DFT results

We ran r2SCAN+rVV10 on the etch step *AlCl2 + *Cl → AlCl3(g) (the Al is an adatom, and takes Cl from the terrace) on Al(111) with 0.9 Cl/nm² on the terrace (surface unit cell of 1.10 nm²) (remark: not checked against measurements) and found that its activation energy is 0.11 eV, its reverse reaction barrier with the products still adsorbed is 0.44 eV and its overall barrier height with desorption, max(Ej − Ei) for state j after state i is 1.19 eV.

We ran optB88-vdW//r2SCAN+rVV10 on the reaction IMe → C5H7N2* + H* (by C-H scission; IMe = 1,3-dimethylimidazol-2-ylidene) on bare Ru(0001) (1.01 nm² cell) (remark: r2SCAN+rVV10 missed its lab check on barriers) and found that its activation barrier from the adsorbed state is 0.62 eV and its saddle-point energy relative to the isolated reactants is -1.97 eV.

We ran HSE06-D3(BJ)//r2SCAN+rVV10 on the etch step COF2(g) → COF (on 2 Si) + F (on 1 Si) (COF2 breaking its C-F bond) on bare Si(100), with buckled dimers (p(2×2)) (1.18 nm² cell) (remark: not checked against measurements) and found that its activation energy from the adsorbed state is 0.54 eV, its ΔETS (relative to the separated reactants) is -0.84 eV and its reverse activation barrier, Ea,rev is 2.00 eV.

We ran ωB97M-V//r2SCAN+rVV10 on the reaction OH* + tBuCOOH → O2CtBu* + H2O (tBuCOOH = pivalic acid) on OH-terminated amorphous Al₂O₃ (7.2 OH nm⁻²) (1.11 nm² surface unit cell) (remark: r2SCAN+rVV10 missed its lab check on barriers; includes a surface proton's move; one patch of a glass that a learned potential made; the slab has a lower form) and found that its activation barrier from the adsorbed state is 0.26 eV.

We ran HSE06-D3(BJ)//r2SCAN+rVV10 on the reaction Si (adatom) + Ga (top layer) → Si (top layer) + Ga (adatom) (an adatom's exchange into the top layer) on clean GaSb(110) (1.58 nm² cell) (remark: not checked against measurements) and found that its ΔE‡ (from an intermediate) is 1.06 eV and its barrier for the reverse reaction is 1.52 eV.

We ran r2SCAN+rVV10 on the reaction Si-C + HF → Si-F + H-C of one molecule with one Si-C bond in SiBCN glass (H atomic fraction 8%, model stoichiometry Si₂₈B₂₄N₅₄C₈H₁₀) (attack on Si bonded to 3 N and 1 C, at one 1.82 Å bond chosen for a low-energy TS, the leaving C linked to 1 B and 2 Si with angles of 106° and 133° to that bond) (remark: barely checked against measurements; the glass is a bond-switching model; other bonds change too; this glass's gap and easiest reactions may be those of defects; probably about 0.2 eV too low, to judge by coupled cluster on molecules; the attacked bond doesn't fully break) and found that its reaction barrier measured from the molecule's most stable state beside the bond is 0.19 eV.

When the reaction O-H* + Hf(OtBu)4 → O-Hf(OtBu)3* + tBuOH (Hf(OtBu)4 = tetrakis(tert-butoxo)hafnium) at a full inhibitor layer of acetic acid (bound by AcOH + OH* → C2H3O2* + H2O; 6.7 per nm²), less one molecule per cell, on OH-terminated amorphous HfO₂ (6.7 OH nm⁻²) (1.19 nm² surface unit cell) is calculated with rev-vdW-DF2//r2SCAN+rVV10 (remark: not checked against measurements; a higher saddle may lie on the way; a surface atom is drawn up, over an unknown barrier; an unconfirmed saddle; crowded by its periodic images; one patch of a glass that a learned potential made), the activation barrier from the adsorbed state is 1.33 eV.

When the reaction GeH4 → GeH3* + H* (with the H going to the surface's N, opening one of the surface's Si-N bonds) on NH₂/NH-terminated amorphous Si₃N₄ (4.3 NH₂/nm², 4.3 NH/nm²) (1.16 nm² surface unit cell) is calculated with HSE06-D3(BJ)//r2SCAN+rVV10 (remark: r2SCAN+rVV10 missed its lab check on barriers; its edge-sharing tetrahedra may be unusually reactive; one patch of a glass that a learned potential made; the slab has a lower form), the activation barrier from the adsorbed state is 1.02 eV and the saddle-point energy relative to the isolated reactants is 0.57 eV.

When the reaction O-WF5* + GeH4 → O-WHF4* + GeH3F (ligand swap with a co-reactant; following O-H* + WF6 → O-WF5* + HF; the grafted W is bonded to one O of the surface) on α-cristobalite SiO2(101) with 4.9 single silanols per nm² (1.63 nm² cell) is calculated with rev-vdW-DF2//r2SCAN+rVV10 (remark: not checked against measurements), the activation energy from the adsorbed state is 1.33 eV, the energy of the transition state above the separated reactants is 1.10 eV, the reverse activation barrier measured from the adsorbed final state is 0.44 eV and the overall kinetic barrier for reaction and desorption (largest cumulative climb between any state and a later one) is 1.49 eV.

When the etch step ClF3(g) → ClF2 (on 1 O) + F (on 1 Mo) (ClF3 breaking its Cl-F bond) on α-MoO₃ (010), clean surface (surface unit cell of 1.29 nm²) is calculated with HSE06-D3(BJ)//r2SCAN+rVV10 (remark: not checked against measurements; the slab may be too thin), the activation energy from the adsorbed state is 0.71 eV, the ΔETS (relative to the separated reactants) is 0.48 eV, the reverse activation barrier, Ea,rev is 0.27 eV and the maximum energy climb along the reaction path, from any state to a later one is 0.71 eV.

When the etch step (*Ge)2(*GeH)GeH + NH3(g) → (*Ge)(*GeH)GeH(NH2) + *GeH (NH3 breaking the Ge-Ge back bond) on germanium (100) surface in the 2×1 reconstruction with one hydrogen atom at each end of every dimer (1.28 nm² supercell) is calculated with rev-vdW-DF2//r2SCAN+rVV10 (remark: r2SCAN+rVV10 missed its lab check on barriers), the activation energy from the adsorbed state is 1.65 eV, the ΔETS vs. isolated reactants is 1.40 eV, the reverse activation barrier is 0.43 eV and the ΔE‡_overall (maximum of Ej − Ei with state j after state i) is 1.65 eV.

When the reaction H* + H* → H2(g) (recombinative desorption; both atoms leave one Ge atom) with both atoms from the first of two neighbouring top atoms that aren't dimerised (GeH-H and GeH-H) on H-covered Si(001)-2×1, with its top layer of Ge (2.36 nm² cell) is calculated with HSE06-D3(BJ)//r2SCAN+rVV10 (remark: r2SCAN+rVV10 missed its lab check on barriers), the activation energy is 1.73 eV and the reverse activation barrier measured from the adsorbed final state is 0.62 eV.

We ran RPBE//r2SCAN+rVV10 on the ligand transfer F* + AlH(CH3)2 → H* + AlF(CH3)2, which hands H to a top Zr atom (originally bonded to 6 F) on ZrF₄(100) in the β phase (surface unit cell of 1.54 nm²) (remark: r2SCAN+rVV10 missed its lab check on barriers; a higher saddle may lie on the way; a lower path may exist) and found that its activation energy from the adsorbed state is 0.56 eV, its ΔETS (relative to the separated reactants) is -0.03 eV, its reverse reaction barrier with the products still adsorbed is 0.27 eV and its overall barrier height with desorption, max(Ej − Ei) for state j after state i is 1.18 eV.

We ran HSE06-D3(BJ)//r2SCAN+rVV10 with a CCSD(T) cluster correction on the reaction SiH3* → SiH2* + H* (decomposition of an adsorbed fragment; the group's H moves to a surface Si atom that is two bonds from its site) at two neighbouring top atoms (Si-SiH3 and bare Si) on otherwise H-covered 4H-SiC(0001) (0.98 nm² cell) (remark: r2SCAN+rVV10 missed its lab check on barriers) and found that its activation energy is 0.55 eV and its barrier for the reverse reaction is 0.76 eV.

When the reaction O-H* + MoCp2H2 → O-MoH(C5H5)2* + H2 (MoCp2H2 = bis(cyclopentadienyl)dihydridomolybdenum) on amorphous TiO2 with 4.1 OH per nm² (1.46 nm² cell) is calculated with r2SCAN+rVV10 (remark: this method missed its lab check on barriers; one patch of a glass that a learned potential made), the activation barrier from the adsorbed state is 1.43 eV and the saddle-point energy relative to the isolated reactants is 0.10 eV.

We ran r2SCAN+rVV10 on the reaction O-H* + Mo(MeCp)(CO)2(NO) → O-Mo(CO)2(NO)* + MeCpH (Mo(MeCp)(CO)2(NO) = dicarbonyl(methylcyclopentadienyl)(nitrosyl)molybdenum) on Cu₂O(100) with 5.6 bridging OH per 100 Å² (model for the native oxide on copper) (1.43 nm² surface unit cell) (remark: this method missed its lab check on barriers) and found that its activation barrier from the adsorbed state is 1.14 eV and its saddle-point energy relative to the isolated reactants is 0.24 eV.

We ran HSE06-D3(BJ)//r2SCAN+rVV10 on the reaction Si (adatom) + In (top layer) → Si (top layer) + In (adatom) (an adatom's exchange into the top layer) on clean InAs(110) (1.57 nm² cell) (remark: not checked against measurements) and found that its activation energy is 0.47 eV and its barrier for the reverse reaction is 1.61 eV.

We ran rev-vdW-DF2//r2SCAN+rVV10 on the reaction Ru(tmm)(CO)3 → Ru(tmm)(CO)2* + CO* (Ru(tmm)(CO)3 = tricarbonyl(trimethylenemethane)ruthenium) at a full inhibitor layer of ethanethiol (bound by EtSH → C2H5S* + ½ H2; 5.0 per nm²) on TiN(100) (clean surface) (1.78 nm² surface unit cell) (remark: not checked against measurements; a higher saddle may lie on the way; from a constrained structure, not a true saddle; its electronic state is in doubt) and found that its activation barrier from the adsorbed state is 1.99 eV.

When the reaction Si-O + HF → Si-F + H-O of one molecule with one Si-O bond in phosphosilicate glass (PSG) with P:Si = 1:8 (Si₃₂P₄O₇₄ model) (at the bond with the lowest-energy activated complex found) is calculated with rev-vdW-DF2 on r2SCAN+rVV10 geometries (remark: barely checked against measurements; the glass is a bond-switching model; probably about 0.2 eV too low, to judge by coupled cluster on molecules; the molecule may have easier ways to react), the reaction barrier measured from the molecule's most stable state beside the bond is 0.86 eV.

We ran RPBE//r2SCAN+rVV10 on the etch step CH3Cl(g) → CH3 (on 1 Al and 1 N) + Cl (on 1 Al) (CH3Cl breaking its C-Cl bond) on clean (101̄0) facet of AlN (0.93 nm² supercell) (remark: not checked against measurements) and found that its activation energy from the adsorbed state is 1.33 eV, its ΔETS vs. isolated reactants is 0.94 eV and its reverse activation barrier is 2.77 eV.

When the reaction AcOH → OAc* + H* (by O-H scission; AcOH = acetic acid) on amorphous WO3 with 4.1 OH per nm² (a model of tungsten's native oxide) (1.46 nm² cell) is calculated with r2SCAN+rVV10 (remark: this method missed its lab check on barriers; a higher saddle may lie on the way; an unconfirmed saddle; one patch of a glass that a learned potential made), the activation barrier from the adsorbed state is 0.82 eV and the saddle-point energy relative to the isolated reactants is -0.32 eV.